Calculated properties

[LAK on r2SCAN geometries] amorphous oxide with a metal composition of In:Ga:Zn = 3:1:2, Ga atom (bonded to 4 O; 3.74 Å from the defect) at an O vacancy holding two H (charge 0; as two H on metals; the missing O was bonded to 2 In, 1 Ga and 1 Zn; nearest metals In at 2.0 Å, In at 2.2 Å, Ga at 2.3 Å, Zn at 2.8 Å and Ga at 3.3 Å) (remark: such values missed their lab check; a learned potential made the glass; includes a lasting rearrangement of the glass): ⁷¹Ga C_Q = -10.0 MHz
[DFT (PBEsol)] tetragonal (P42/nmc) ZrO2 with N on 1.56% and H on 1.56% of the anion sites, stress-free, Zr32O62NH cell (remark: not checked against measurements): mean electronic dielectric constant = 5.68
[ωB97M-V/SMD//B3LYP-D4] the first intermediate in the aqueous cleavage of the Si-Ge bond of SiF3-Ge(GeH3)3 (a cluster model of SiGe) by F⁻, 3 further explicit waters, etchant at 1 mol/L, associative path; at this point: adduct: Wiberg index of the scissile Si–Ge bond to the leaving group = 0.85, q_IAO(central Si) = 1.74 e, net atomic charge of the leaving Ge from IAO population analysis = -0.24 e
[r2SCAN+rVV10] bare β-Ga2O3(010), C atom (in C4H12NSi; bonded to 3 H and Si; one of 2 alike) of reacted SiMe2(NMe2)2 (split into C4H12NSi (on Ga and O) and C2H6N (on Ga)), coverage 0.73 per nm² (remark: the surface is metastable, as it has a lower form; other products may be lower): bond distance R(C–H) = 1.09 Å, bond distance R(C–Si) = 1.87 Å, height h above the top non-H atom of the adsorbate-free slab = 2.8 Å
[HSE06 on r2SCAN geometries] amorphous oxide of Ga and Zn in the atomic ratio 1:1, O atom (bonded to 1 Ga and 3 Zn; 3.46 Å from the defect) at an O vacancy with one H 2.2 Å away (charge -1; as H on metal; the missing O was bonded to 1 Ga and 3 Zn; the metals nearest to the vacant site are Zn at 1.5 Å, Zn at 1.9 Å, Zn at 2.1 Å, Ga at 2.3 Å and Ga at 3.4 Å) (remark: such values missed their lab check; a learned potential made the glass; the structure isn't a minimum in HSE06; metals trap two of the electrons; the sign means little, as η is near 1): ¹⁷O quadrupolar coupling constant C_Q = -3.79 MHz
[RPBE//r2SCAN+rVV10] β-Si3N4(0001) with 6.0 × 10^14 cm⁻² NH2 and 6.0 × 10^14 cm⁻² NH, etch step (*N)2(*NH)SiF + HF(g) + NH3(g) → (*N)(*NH)SiF2 + *NH + NH3(g) (HF breaking the Si-N back bond (to *N), with NH3 as the proton's relay), 1.50 nm² cell (remark: not checked against measurements): reaction energy from the separated reactants to the separated products = 0.89 eV, minimum ΔE_rxn over the sites sampled (separated reactants → separated products) = 0.22 eV, ΔE_rxn (separated reactants → adsorbed products, before desorption) = 0.86 eV
[r2SCAN+rVV10//rev-vdW-DF2] SiH2Cl2 adsorbed on Si-terminated MnP-type RhSi(011) (axes b < a < c) precovered with 10.1 F per nm², 1.58 nm² cell (remark: the same calculation in rev-vdW-DF2 missed its lab check on clean surfaces; the surface itself rearranges; the layer rearranges into a lower form than its reference; the layer has a lower arrangement that the search missed; may include a further rebuilding of the surface): adsorption energy, with more negative values meaning stronger binding = -0.51 eV
[RPBE on r2SCAN geometries] Ni2Al3 in P-3m1, Ca substituting for Ni, rich limits set by the pure elements or spontaneous vacancies, ignoring other compounds (remark: not checked against measurements): dissolution energy of Ca from bulk Ca (Ni-rich) = 4.46 eV, dissolution energy of Ca from bulk Ca (Al-rich) = 2.97 eV
[HSE06 on r2SCAN geometries] amorphous oxide with a metal composition of In:Ga:Zn = 1:3:6, O atom (bonded to 2 Ga and 2 Zn at 1.90 to 2.32 Å), defect-free, quenched sample 8 (remark: such values missed their lab check; a learned potential made the glass): ¹⁷O quadrupolar coupling constant C_Q = -4.08 MHz
[a mean-field microkinetic model on RPBE//rev-vdW-DF2 (worse than guessing on published processes)] thermal ALD of CuAl on Al/Cu-terminated η2-CuAl(001) (axes b < c < a) from Cu(P(CH3)3)(acac), then AlH3(N(CH3)3), doses: 10 Pa for 2 s then 100 Pa for 10 s, with 5 s purges, acac: acetylacetonate (remark: this model missed its lab check; growth from the precursor alone may be false; the model has no sink for the precursor's carbon, so any that stays limits growth; saturation is unsure, as dense layers rebuild the surface; the cycles deposit an excess of the co-reactant's metal, off the film's composition, with solid Al2O3 favoured; the co-reactant alone keeps depositing its own metal): net Al loading per cycle at T = 300 °C = 1.7e+06 atoms/nm², net Cu loading per cycle at T = 300 °C = 1.8 atoms/nm², net Al loading per cycle at T = 400 °C = 3.8e+06 atoms/nm², net Cu loading per cycle at T = 400 °C = 6.2 atoms/nm²
[HSE06 hybrid DFT] near-interface N vacancy in Si3N4/Si(111), 0.8 Å into the amorphous Si3N4 from interface 1, at a site bonded to 3 Si (remark: one site in one model; shallow levels aren't counted): single stable charge state over the full range of EF in the Si gap = 1 e
[r2SCAN meta-GGA] amorphous In-Ga-Zn oxide (In:Ga:Zn = 1:4:1), Ga atom (bonded to 5 O; 3.14 Å from the defect) at interstitial H (charge -1; as H on metal; nearest metals Zn at 1.8 Å, In at 1.9 Å, Ga at 2.9 Å, Zn at 2.9 Å and In at 3.1 Å) (remark: not checked against measurements; a learned potential made the glass; usually not the lowest form at this charge; without the cell's charged background, about 0.2 eV higher per unit of positive charge; with the core hole its sign may differ): ΔEB(Ga 1s, initial state) with respect to the pristine-film Ga average = -0.16 eV, Ga 1s binding energy shift in the initial-state approximation, relative to the same atom without the defect = -0.10 eV
[BEEF-vdW on rev-vdW-DF2 geometries] clean rhenium (0001) surface, ordered monolayer of the thiol C6H6S (R-SH → RS* + ½ H2, R = phenyl), 5.08 molecules per nm², 2 per cell (remark: this kind of calculation missed its lab check; such changes were mostly too negative): Φ_coated − Φ_uncoated = -1.90 eV
[r2SCAN meta-GGA] wurtzite GaN in P63mc, Mn on Ga's site next to interstitial H, net spin 3 μB at charge +2 and 4 μB at charge +1 (remark: the pair isn't bound at some charges; such energies were too low in their lab check): vertical emission energy for radiative electron capture at charge state +2 = 1.57 eV, vertical photoionisation energy for hole release from charge state +2 = 0.80 eV
[HSE06 on r2SCAN geometries] amorphous oxide with a metal composition of In:Ga:Zn = 2:3:1, O atom (bonded to 3 In and 1 Ga; 3.65 Å from the defect) at interstitial H (charge -1; as a hydroxyl; nearest metals Ga at 2.3 Å, Ga at 2.3 Å, Ga at 2.7 Å, In at 2.8 Å and In at 2.9 Å) (remark: such values missed their lab check; a learned potential made the glass; metals trap two of the electrons, and in HSE06 such forms are almost never as stable as charge +1): ¹⁷O quadrupolar coupling constant C_Q = 2.48 MHz
[B3LYP-D4/C-PCM] first transition state in the aqueous cleavage of the Ge-Ge bond of GeH2(GeH3)-GeH3 (a cluster model of germanium) by HF2⁻, no further explicit waters, etchant at 1 mol/L, direct path with no adduct; at this point: Ge-F forms and Ge-Ge breaks: interatomic distance r(Ge-Ge) for the bond to the departing group = 2.830 Å, imaginary frequency magnitude = 92 cm⁻¹, internuclear distance of the nascent Ge–F bond = 1.971 Å, angle of the bond being formed to the leaving-group bond = 170 °
[PBE0-D3(BJ)//ωB97X-D3(BJ)] exchange reaction SiH2(CH3)2(g) + AlH3(g) → SiH3CH3(g) + AlH2(CH3)(g) (remark: not checked against measurements): enthalpy of the singlet transition state relative to the separated reactants at 298 K = 67.7 kJ mol⁻¹
[ωB97M-V//r2SCAN+rVV10] MgF2(110) surface, ligand transfer F* + TiCl4 → Cl* + TiFCl3, which hands Cl to a top Mg atom (originally bonded to 5 F), 1.58 nm² cell (remark: not checked against measurements): E_ads before reaction (negative = bound) = -1.46 eV
[PBEsol ΔSCF on r2SCAN+rVV10 geometries] hydroxylated h-La2O3(0001) with 10.0 OH nm⁻², Si atom (in SiH2; bonded to 2 H, and to 2 O of the surface) of reacted SiH2Cl2 (split into SiH2 (on O) and 2 × Cl (on La)), coverage 0.83 per nm² (remark: not checked against measurements; one of several forms of this termination; the surface is metastable, as it has a lower form; other products may be lower; a little less sure, as it converged slowly): ΔBE(Si 2p3/2) vs. Si bonded to 2 H and 2 Cl in SiH2Cl2(g) = -2.66 eV
[collision-limit rate theory on CCSD(T)//ωB97X-D3(BJ)] exchange reaction MoH3Cl(g) + AlH3(g) → MoH4(g) + AlH2Cl(g) (remark: not checked against measurements; no saddle was found, and the real rate may be far lower; the pair may be trapped as a complex): base-10 logarithm of an upper limit to the limiting high-pressure rate constant k∞ in cm³ molecule⁻¹ s⁻¹ at 100 °C = -9.7, base-10 logarithm of an upper limit to the limiting high-pressure rate constant k∞ in cm³ molecule⁻¹ s⁻¹ at 200 °C = -9.6, base-10 logarithm of an upper limit to the limiting high-pressure rate constant k∞ in cm³ molecule⁻¹ s⁻¹ at 300 °C = -9.6, base-10 logarithm of an upper limit to the limiting high-pressure rate constant k∞ in cm³ molecule⁻¹ s⁻¹ at 400 °C = -9.6
[HISS] sapphire (alumina), C-vacancy pair (C_Al–v_O), net spin 0 μB at charge +1 and 1 μB at charge 0, in a metastable form at charge 0 (remark: one charge is never the lowest (negative U); such values missed their lab check): vertical emission energy for radiative electron capture at charge state +1 = 2.35 eV, vertical photoionisation energy for electron release from charge state 0 = 5.79 eV, vertical emission energy for radiative hole capture at charge state 0 = 3.65 eV, vertical photoionisation energy for hole release from charge state +1 = 7.10 eV
[r2SCAN+rVV10] zinc- and silicon-codoped wurtzite Al0.67Sc0.33N, with 4.17% and 4.17% of cation sites occupied, respectively, stress-free, one quasi-random Al28Sc16Si2Zn2N48 cell, uniform polarization reversal through the layered hexagonal structure (remark: not checked against measurements): transition-state energy for polarization switching, relative to the initial polar state = 89.2 meV per formula unit, reaction energy of polarization switching, E_final − E_initial, without dopant rearrangement = 3.5 meV per formula unit, Ps = ΔP/2 along the c axis = 112.6 μC/cm2
[HISS] near-interface O vacancy in Al2O3/Ge(001), 6.0 Å into the amorphous Al2O3 from interface 1, the upper (001) face of Ge against Al2O3, total charge +1, reaction: H in the O vacancy → the vacancy + H on a nearby anion (remark: one path at one site in one model; a route with other bond changes is lower; an end point may not be fully relaxed; more than one step, with one saddle converged; the path dips below its start; not checked against measurements): forward barrier height = 2.71 eV
[rev-vdW-DF2] one zinc atom incorporated substitutionally on the tantalum sublattice 3.7 Å beneath the epsilon-TaN(10-11) surface terminated by nitrogen (remark: this method missed its lab check on pure metals): substitutional energy of Zn at the Ta site (μ_Zn and μ_Ta from the pure solids) = 3.97 eV
[PBEsol ΔSCF on r2SCAN+rVV10 geometries] bare Ti(0001) surface, Cl atom (bonded to 3 Ti of the surface; one of 2 alike) of reacted HfCl4 (split into Cl2Hf (on Ti) and 2 × Cl (on Ti)), coverage 0.84 per nm² (remark: its lab check passed, but had no case like this; other products may be lower): Cl 2p3/2 core-level binding energy relative to EF (calibrated against one experimental peak) = 199.62 eV
[r2SCAN on r2SCAN+rVV10 geometries] hydroxylated anatase TiO2(001), with 4.7 terminal OH per nm², N atom (in C8H26N4Zr; bonded to H, 2 C and Zr; donating an H bond to O; one of 2 alike) of reacted Zr(NMe2)4 (turned into C8H26N4Zr (with H2 from the slab, on O)), coverage 0.78 per nm² (remark: the real surface's full reconstruction is left out; other products may be lower): ground-state Bader charge of N = -1.23 e, Bader charge on N in the core-hole state, including the charge of the hole = -1.23 e, increase in the adsorbate's Bader electron population with the core hole (an overestimate of the charge transfer) = 0.12, initial-state ΔBE(N 1s) range across like atoms (max − min) = 0.28 eV
[r2SCAN + Landauer transport] Σ3 (111)[1-10] symmetric tilt grain boundary of CsCl-structured NiAl with substitutional Sn on Al sites, 3.52 solute atoms per nm² (remark: this method missed its lab check on pure metals' clean boundaries; may not be converged): additional specific resistance due to the solute = 0.002 fΩ m², area-specific resistance = 0.702 fΩ m², R̄ = 43.1 %, conductance per area from the Landauer formula = 0.6144 ×10¹⁵ S/m²
[CCSD(T)//ωB97X-D3(BJ)] gaseous Ta(NMe2)2, name: bis(dimethylamido)tantalum (remark: not checked against measurements; a ground state's spin is unsure): IE_ad = 5.81 eV
[r2SCAN with HSE06 band edges + a hydrogenic model with r2SCAN's band mass] ordered Mg0.25Zn0.75Se in P-43m, Er substituting for Mg, an ordered alloy (remark: the host's gap may be too narrow; this method missed its lab check; 4f levels left out): (+/0) level relative to the valence band maximum = 2.61 eV, (+/0) level's depth below the conduction band minimum = 0.03 eV
[r2SCAN-D4//ωB97X-D3(BJ)] gas-phase dissociative electron attachment e⁻ + La(NMe2)3 → La(NMe2)2 + NMe2⁻ (remark: not checked against measurements): Eth (thermochemical, 0 K) = 2.75 eV
[HSE06 ΔSCF on r2SCAN+rVV10 geometries] hydroxylated monoclinic HfO2(001), with 7.6 bridging OH per nm², C atom (bonded to 3 H and C; 2.5 Å above the adsorbate-free surface's top heavy atom) of intact adsorbed acetylacetone (enol), coverage 0.95 per nm² (remark: its lab check passed, but had no case like this; at best metastable, as a reacted form is lower): BE(C 1s) relative to E_vac of the surface prior to adsorption (single-line experimental calibration) = 290.20 eV
[HSE06 hybrid DFT] an O vacancy near the interface of SiO2 on the polar faces of Al0.25Ga0.75N, 1.4 Å into the amorphous SiO2 from interface 1, the metal face, (0001), of Al0.25Ga0.75N against SiO2, at a site bonded to 1 Ga + 2 Si (remark: one site in one model): net magnetic moment (spin only) in charge state -1 = 1 μB, minimum cross-vacancy Si-Ga distance, q = -1 = 3.70 Å, maximum on-site spin moment from Hirshfeld partitioning, on Ga, charge state -1 = 0.54 μB